DFT results

an O dangling bond (backed by two Hf) with added H near the interface of amorphous HfO2 on monolayer WSe2, 1.1 Å into the amorphous HfO2 from interface 1 by r²SCAN+rVV10 (remark: one site in one model; shallow levels aren't counted; a lower structure may be missing) -> stable charge across the gap of monolayer WSe2 0.00 e